Compound; Space group; Functional; Atomic volume [Å^3/atom]
InZr₂TiN₅; Cmc2₁; DFT (r2SCAN); 11.7